r2SCAN+rVV10 predicts that the reaction [C5H6O2]H* + HfCp(OMe)3 → [C5H6O2]Hf(C5H5)(OMe)2* + MeOH (HfCp(OMe)3 = (cyclopentadienyl)trimethoxohafnium) at a full inhibitor layer of acetylacetone (enol) (bound by Hacac → C5H7O2* + ½ H2; 2.5 per nm²) on bare ruthenium(0001) (1.57 nm² supercell) (remark: not checked against measurements) has a transition-state energy relative to the separated reactants of 0.13 eV, an activation energy from the adsorbed state of 1.03 eV, a reaction energy before product desorption, relative to the separated reactants of -0.60 eV and a reaction energy from the separated reactants to the separated products of -0.20 eV.
rev-vdW-DF2//r2SCAN+rVV10 gives the reaction O-H* + HfCl4 → O-HfCl3* + HCl at a full inhibitor layer of CF3COOH (bound by CF3COOH + OH* → C2O2F3* + H2O; 4.2 per nm²), less one molecule per cell, on amorphous HfO2 film surface with an areal OH density of 6.7/nm² (1.19 nm² supercell) (remark: not checked against measurements; from a constrained structure, not a true saddle; one patch of a glass that a learned potential made; the products lie above the transition state) a transition-state energy relative to the separated reactants of 0.12 eV and a shift of the transition-state energy by the inhibitor, inhibited less uninhibited surface, each at its best site of 1.43 eV.
optB88-vdW//r2SCAN+rVV10 gives the reaction O-H* + Ru(EtCp)2 → O-Ru(EtCp)* + EtCpH (Ru(EtCp)2 = bis(ethylcyclopentadienyl)ruthenium) at a full inhibitor layer of (dimethylamino)dimethyl(3,3,3-trifluoropropyl)silane (bound by SiMe2(C2H4CF3)(NMe2) + H* → SiC5H10F3* + C2H7N; 0.7 per nm²) on methylated amorphous SiO2 (a model of SiOCH), with 2.8 Si-CH3 and 1.4 OH per nm² (1.45 nm² cell) (remark: not checked against measurements; an unconfirmed saddle; includes a rearrangement of the surface; one patch of a glass that a learned potential made; the slab may have a lower form) a transition-state energy relative to the separated reactants of 1.49 eV, an activation energy from the adsorbed state of 2.49 eV and a shift of the transition-state energy by the inhibitor, inhibited less uninhibited surface, each at its best site of 0.68 eV.
optB88-vdW//r2SCAN+rVV10 gives the reaction Si(nBu)(OH)3 → Si(nBu)(OH)2* + OH* (Si(nBu)(OH)3 = butyltrihydroxysilane) on bare W(110) (1.13 nm² cell) (remark: r2SCAN+rVV10 missed its lab check on barriers) a transition-state energy relative to the separated reactants of -1.63 eV.
rev-vdW-DF2//r2SCAN+rVV10 gives the reaction N-H* + MoCl5 → N-MoCl4* + HCl at a full inhibitor layer of CF3C2H4SH (bound by CF3C2H4SH + NH2* → C3H4SF3* + NH3; 3.4 per nm²), less one molecule per cell, on amorphous Si3N4 with 4.3 NH2 and 4.3 NH per nm² (1.16 nm² cell) (remark: not checked against measurements; from a constrained structure, not a true saddle; its edge-sharing tetrahedra may be unusually reactive; one patch of a glass that a learned potential made; the reference layer relaxed to a lower form; the slab has a lower form) a transition-state energy relative to the separated reactants of -0.05 eV, an activation energy from the adsorbed state of 0.89 eV and a shift of the transition-state energy by the inhibitor, inhibited less uninhibited surface, each at its best site of 0.79 eV.
optB88-vdW//r2SCAN+rVV10 predicts that the reaction [C4H9O3P]H* + MoCl5 → [C4H9O3P]MoCl4* + HCl at a full inhibitor layer of butylphosphonic acid (bound by BuPO3H2 + OH* → PC4H10O3* + H2O; 1.4 per nm²), less one molecule per cell, on model native oxide of W: a-WO3, 4.1 OH nm⁻² (1.46 nm² supercell) (remark: not checked against measurements; from a constrained structure, not a true saddle; one patch of a glass that a learned potential made; the true top may be higher) has a transition-state energy relative to the separated reactants of -0.41 eV and an activation energy from the adsorbed state of 0.60 eV.
rev-vdW-DF2//r2SCAN+rVV10 gives the reaction MoCl5 → MoCl4* + Cl* at a full inhibitor layer of ethanethiol (bound by EtSH → C2H5S* + ½ H2; 5.9 per nm²), less one molecule per cell, on bare molybdenum(110) (1.54 nm² supercell) (remark: not checked against measurements; an unconfirmed saddle; the inhibitors move aside, over an unknown barrier) a transition-state energy relative to the separated reactants of -3.28 eV and an activation energy from the adsorbed state of 0.10 eV.
PBE0-D3(BJ) on r2SCAN+rVV10 geometries predicts that the reaction Si-O + H2 → Si-H + H-O of one molecule with one Si-O bond in fluorosilicate glass (SiOF) with 7% F (modelled as Si36F8O68) (at one 1.62 Å bond picked as typical, with the attacked Si bonded to 4 O, and the leaving O to 2 Si at an angle of 150° to the bond) (remark: barely checked against measurements; the glass is a bond-switching model; probably about 0.2 eV too low, to judge by coupled cluster on molecules) has an E(TS) − E(free molecule) − E(empty glass) of 2.59 eV and an activation energy Ea from the lowest-energy pre-reaction state at the bond of 2.74 eV.
rev-vdW-DF2//r2SCAN+rVV10 gives the reaction Mo(CO)6 → Mo(CO)5* + CO at a full inhibitor layer of hexafluoroacetylacetone (enol) (bound by Hhfac + OH* → C5HO2F6* + H2O; 2.7 per nm²), less one molecule per cell, on amorphous Al2O3 film surface with an areal OH density of 7.2/nm² (1.11 nm² supercell) (remark: not checked against measurements; an unconfirmed saddle; one patch of a glass that a learned potential made; the slab has a lower form) a transition-state energy relative to the separated reactants of 1.72 eV and an activation energy from the adsorbed state of 2.07 eV.
r2SCAN+rVV10 gives the reaction MoCl5 → MoCl5* (between the inhibitors) at a full inhibitor layer of methanethiol (bound by MeSH → CH3S* + ½ H2; 6.2 per nm²), less one molecule per cell, on bare TiN(100) (1.78 nm² cell) (remark: not checked against measurements; the top may be a constrained point on the way into the layer) a transition-state energy relative to the separated reactants of -1.51 eV.